First-principles data

monoclinic CsZr10O4N8 (space group P2_1/m) by DFT (r2SCAN) -> net magnetic moment 0.00 μB per atom
TaW2Mo (space group Immm), (112) surface by DFT (r2SCAN) -> surface energy 3.28 J/m²
orthorhombic LiTa2O4N (space group Cmcm) by hybrid DFT (HSE06) -> calculated band gap 3.92 eV
cubic HfTe3O8 (space group Ia-3), carriers: electrons by hybrid DFT (HSE06) -> electron mass in HSE06, in the lightest direction 1.05 mₑ, electron mass in HSE06, in the heaviest direction 1.05 mₑ, assured density-of-states mass of the electrons in HSE06 0.90 mₑ, complexity factor of the electrons in HSE06 0.8, assured complexity factor of the electrons in HSE06 0.8, least vertical distance from the electrons' band to the next, near its edge, in HSE06 0.10 eV